B3LYP-D4/C-PCM gives aqueous In(OH)F(H2O)-NHIn(OH)2(H2O) (before any attack on the bond shown by the dash) an In–N distance to the leaving group of 2.165 Å.

B3LYP-D4/C-PCM predicts that the TS for In-N bond breaking by H2O in the In(NH₂)₂(NH₃)-NHIn(NH₂)₂(NH₃) cluster model of InN, in water (3 further explicit waters, in pure water, hydrolysis; at this point: In-N breaks) has an In–N distance to the leaving group of 3.050 Å and an imaginary-mode frequency ν_i (magnitude) of 123 1/cm.

B3LYP-D4/C-PCM predicts that the second transition state in the aqueous cleavage of the In-N bond of In(NH2)2(NH3)-NHIn(NH2)2(NH3) (a cluster model of InN) by H2O2 (keeping its O-O bond) (3 further explicit waters, etchant at 1 mol/L, a path on which the metal first binds the new group; at this point: In-N breaks) has an In–N distance to the leaving group of 2.833 Å and an imaginary-mode frequency ν_i (magnitude) of 80 1/cm.